Crystal & Symmetry & Case & Functional & Remark & Result \\
\hline
slab model of the tetragonal HfO2 (001) surface (P42/nmc, free-standing, 6 cation layers) & - & indexed on a 3.6 × 3.6 × 5.2 Å cell, with 4 H2O taken up on each face per 25 Å² cell & r²SCAN+rVV10 & not checked against measurements; it may have no barrier to the lower form; only metastable & energy relative to the bulk monoclinic (P21/c) phase and free H2O at 0 K -109.5 meV per cation; energy above the lowest structure found for this film 134 meV per cation \\
Nb(110) slab, initially bare, with O surface coverage of 4.3 atoms per square nanometre & - & reaction 1/2 O2(g) → O(surface), 0.92 nm² cell & rev-vdW-DF2//r²SCAN+rVV10 & r2SCAN+rVV10 missed its lab check & mean reaction energy (from zero up to this coverage) -4.97 eV; mean reaction energy (from 3.3 per nm² up to this coverage) -4.95 eV \\
2H-MoS2 (P63/mmc) with Sn on 4.17% of the Mo sites (7.7×10²⁰ cm⁻³) & - & bulk layered crystal, periodic array of neutral dopants, at the undoped r2SCAN+rVV10 lattice, site symmetry mm2, no spin-orbit coupling & HSE06 on r²SCAN+rVV10 geometries & not checked against measurements; another form is close in energy, and other methods may prefer it & band velocity relative to the undoped band's (corrected for the array's band folding, valence band, at the level that one hole per dopant would reach) 0.79; spectral weight kept by the unfolded band (valence band, at the level that one hole per dopant would reach) 65 %; share of the band on Sn (valence band, at the level that one hole per dopant would reach) 0.6 %; share of the band on the replaced atom before doping (valence band, at the level that one hole per dopant would reach) 2.9 % \\
amorphous phase of In-Ga-Zn-O with 3:2:1 cation stoichiometry & - & O atom (bonded to 2 In and 1 Ga; 3.81 Å from the defect) at an O vacancy holding two H (charge 0; as two H on metals; the missing O was bonded to 1 In, 1 Ga and 1 Zn; nearest metals Ga at 1.8 Å, Zn at 1.9 Å, In at 2.2 Å, Ga at 3.2 Å and Ga at 3.5 Å) & LAK on r²SCAN geometries & such values missed their lab check; a learned potential made the glass & quadrupole coupling C_Q of ¹⁷O 4.47 MHz \\
amorphous phase of In-Ga-Zn-O with 1:3:6 cation stoichiometry & - & O atom (bonded to 1 Ga and 2 Zn; 3.86 Å from the defect) at interstitial H (charge +1; as a hydroxyl; nearest metals Zn at 2.4 Å, Zn at 2.4 Å, Zn at 2.5 Å, Ga at 2.6 Å and Zn at 2.6 Å) & HSE06 on r²SCAN geometries & such values missed their lab check; a learned potential made the glass & quadrupole coupling C_Q of ¹⁷O 3.31 MHz \\
Ga-Zn-O in the amorphous phase (Ga:Zn at. ratio 2:1) & - & Zn atom (neighbours O at 2.01, 2.07 and 2.21 Å; H at 1.63 and 1.79 Å; nearest metal Ga at 2.95 Å; 1.63 Å from the defect) at an O vacancy holding two H (charge 0; as two H on metals; the missing O was bonded to 2 Ga and 2 Zn; nearest metals Zn at 1.7 Å, Ga at 2.0 Å, Ga at 2.2 Å, Zn at 2.4 Å and Zn at 3.5 Å) & HSE06 ΔSCF on r²SCAN geometries & not checked against measurements; a learned potential made the glass & core-level Zn 2p binding-energy shift (relative to its element's mean in the defect-free film) 0.18 eV \\
bare Co(0001) & - & adsorbed product of the step AlCl3 → AlCl2* + Cl*, coverage 1.19 per nm² & r²SCAN on r²SCAN+rVV10 geometries & the product may have lower forms & work function with the adsorbate 5.23 eV \\
pseudomorphic Al0.25Ga0.75N layer on a GaN(0001) substrate & - & Ga atom (bonded to 3 N at 1.95 to 2.00 Å; 1.9 Å from the defect's centre; 6.1 Å into the GaN from the interface at the Ga face (0001) of GaN) at an N vacancy (charge 0; spin moment 1 μB; 6.2 Å into the GaN from the interface at the N face (000-1) of GaN) in a stack & r²SCAN ΔSCF on HSE06 geometries & atoms' shifts narrowly missed their lab check; one small model of the interface; the alloy is an ordered stand-in; the mean of any spin-split line & core-level Ga 2p binding-energy shift (relative to the same atom without the defect) -0.25 eV \\
GaSb (F-43m) with Ca on 3.12% of the Ga sites (5.5×10²⁰ cm⁻³) & - & periodic array of neutral dopants, at the undoped r2SCAN+rVV10 lattice, site symmetry 3m, no spin-orbit coupling & LAK on r²SCAN geometries & not checked against measurements; another form is close in energy, and other methods may prefer it & number of free holes per dopant 1 \\
the reaction Ta(CH3)3Cl2* + H* → Ta(CH3)3Cl* + HCl* on Si-terminated TaSi2(10-12) precovered with 13.8 H per nm² & - & 1.53 nm² cell & harmonic transition-state theory on r²SCAN+rVV10//rev-vdW-DF2 & the same calculation in rev-vdW-DF2 missed its lab check on clean surfaces' barriers; the surface itself rearranges; the layer rearranges into a higher form than its reference, and a lower one may exist; may be too fast, as any rise to the separated fragments isn't counted & log10 of the forward rate constant in s⁻¹ (200 °C, per site at unit coverages) -9.4; log10 of the forward rate constant in s⁻¹ (300 °C, per site at unit coverages) -5.4; log10 of the forward rate constant in s⁻¹ (400 °C, per site at unit coverages) -2.6 \\
Sn atom migration along the coincidence-matched Ir(111)/TiN(111) heterointerface with Ti-terminated TiN & - & matched at 16:13 surface cells, rotated by 13.9°, TiN strained by 0.8% and 0.8% & PBEsol & the same calculation in r2SCAN missed its lab check; an idealized interface; metastable, as the host can rebuild around the defect & migration barrier of the pair of substitutional Sn and a vacancy on Ir sites (along [-101]) 2.74 eV; migration barrier of the pair of substitutional Sn and a vacancy on Ir sites (along [1-21]) 2.74 eV \\
gas-phase protolysis Rh(MeCp)(chd) + HI → Rh(chd)I + MeCpH & - & MeCpH: 1-methylcyclopentadiene, chd: 1,3-cyclohexadiene & ωB97X-D3(BJ) & - & reaction entropy at 298 K and 1 bar 48.6 J/(mol K); zero-point contribution to the reaction enthalpy 10.1 kJ/mol \\
reaction Ni(tmeda)Cl2* → Ni(tmeda)Cl* + Cl* on Ni/Si-terminated NiSi(111) precovered with 2.6 H per nm² & - & 1.54 nm² cell, tmeda: tetramethylethylenediamine & rev-vdW-DF2 & this method missed its lab check on clean surfaces' barriers; it binds differently on the clean surface & energy of the transition state less that on the clean surface, both relative to the gas 0.44 eV \\
Ga-Zn-O in the amorphous phase (Ga:Zn at. ratio 1:5) & - & O atom (bonded to 2 Ga and 1 Zn at 1.83 to 2.01 Å), defect-free, quenched sample 3 & HSE06 on r²SCAN geometries & such values missed their lab check; a learned potential made the glass & quadrupole coupling C_Q of ¹⁷O 5.34 MHz \\
Pb diffusion along the Σ11 (113)[1-10] symmetric tilt grain boundary in fcc Rh & - & - & PBEsol & the same calculation in r2SCAN missed its lab check & activation energy including any defect formation (along [1-10]) 2.63 eV; activation energy including any defect formation (along [33-2]) 3.37 eV; activation energy in the easiest direction minus the bulk's -0.95 eV; activation energy in the easiest direction minus the bulk's, plus the segregation energy -1.46 eV \\
the reaction SiCl4* → SiCl3* + Cl* on Si-terminated tetragonal MoSi2(112) precovered with 3.6 (Cp) per nm² & - & 1.65 nm² cell & rev-vdW-DF2 & this method missed its lab check on clean surfaces' barriers; the barrier may be too high, as the path starts above the reactants' lowest state; the layer rearranges into a higher form than its reference, and a lower one may exist; the search may have missed a lower arrangement of the layer; the saddle is mainly another motion than the bond's breaking & activation barrier from the adsorbed reactant 2.73 eV; energy of the transition state relative to the gas-phase reactant 2.36 eV \\
Ga3AlP4 & P-43m & Cd on Ga's site, an ordered alloy & r2SCAN & - & unpaired electrons (charge 0) 1; unpaired electrons (charge -1) 0.0; local moment on the Cd atom (charge 0, in its PAW sphere) 0.04 μB \\
Sb2Te3 & - & Te PKA, tetradymite structure, bonded to 3 Sb, 140-atom cell at 0 K, at r2SCAN+rVV10's lattice, kicked about 3° off the line of one of its bonds, away from that neighbour, 86° from pointing at a bonded neighbour, 122° from the c axis, on a line that passes 1.2 Å from the Te atom 3.7 Å ahead, one trajectory after a recoil of 11.9 eV & r²SCAN molecular dynamics & - & potential energy over the perfect crystal's (at 78.66 fs) 4.75 eV; potential energy over the perfect crystal's (at 121.04 fs) 6.85 eV; potential energy over the perfect crystal's (at 180.47 fs) 8.57 eV; potential energy over the perfect crystal's (at 262.97 fs) 8.05 eV; potential energy over the perfect crystal's (at 397.97 fs) 6.90 eV; potential energy over the perfect crystal's (at 592.97 fs) 6.38 eV \\
Ru(0001) with a (2×2) O adlayer at quarter-monolayer coverage in hcp hollows & - & band of the C-H stretch of CH3 bonded to N (mixed with the antisymmetric C-H stretch of CH3 bonded to N; the 2nd highest in wavenumber of 4 such; 2 modes per cell) at the reacting site after the step Hf(NMe2)4 → Hf(NMe2)3* + NMe2*, 1.0 nm² cell & r²SCAN+rVV10 & such values missed their lab check in r2SCAN+rVV10; the product may have lower forms & harmonic wavenumber (intensity-weighted mean) 2948 cm-1; anharmonic wavenumber (Morse estimate) 2819 cm-1; harmonic wavenumber with D in place of H 2164 cm-1 \\
silicon–silicon bond cleavage of SiH3–SiH3 by F⁻ in water, modelling silicon & - & 2 further explicit waters, etchant at 1 mol/L, associative path & DLPNO-CCSD(T)/CBS//B3LYP-D4 plus ωB97M-V/SMD solvation & this method missed its lab check; no saddle was found, so a constrained structure stands in for it; in ωB97M-V/SMD it lies below a neighboring minimum, so is no barrier from that side & Gibbs energy of the second transition state relative to the separated reactants (Si-Si breaks, 25 °C) 69.1 kJ/mol \\
gas-phase ethyl/chloride exchange between CpRu(CO)2(C2H5) and BCl3, forming CpRu(CO)2Cl and BCl2CH2CH3 & - & - & ωB97M-V//ωB97X-D3(BJ) & not checked against measurements & activation enthalpy at 298 K (from separated reactants, singlet path) 29.0 kJ/mol \\
chlorine adatom on the (110) face of RuAl with both aluminum and ruthenium in the terminating layer & - & - & optB88-vdW//rev-vdW-DF2 & the same calculation in rev-vdW-DF2 missed its lab check & adsorption energy (negative if bound) -3.64 eV; formation energy (against HCl(g) and H2(g)) -1.44 eV \\
otherwise hydrogen-saturated 2×1 silicon (001) surface & - & band of the rock of GeH3 bonded to Ge (4 modes per cell) at the reacting site after the step Ge2H6(g) → GeH3* + GeH3* (at the two atoms of one dimer (bare Ge and bare Ge)), 2.4 nm² cell & rev-vdW-DF2 & not checked against measurements; the product may have lower forms & infrared intensity (per cell, field normal to the surface) 1.3 km/mol \\
gas-phase reaction Mg(Me-amd)2 → Mg(Me-amd) + Me-amd & - & Me-amd: N,N'-dimethylacetamidinato & a collision-limit estimate on r²SCAN-D4//PBE0-D3(BJ) & not checked against measurements & log10 of an upper bound on the high-pressure rate constant in s⁻¹ (200 °C) -24.2; log10 of an upper bound on the high-pressure rate constant in s⁻¹ (300 °C) -16.3; log10 of an upper bound on the high-pressure rate constant in s⁻¹ (400 °C) -10.8 \\